{"compound": "cyclo[CCCH2CHCHCHCHCH2] adsorbed on Al/Cu-terminated θ-CuAl2(101)", "method": "r2SCAN+rVV10//rev-vdW-DF2", "remark": "the same calculation in rev-vdW-DF2 missed its lab check", "formation energy w.r.t. CH4(g) + H2(g) [eV]": 10.28}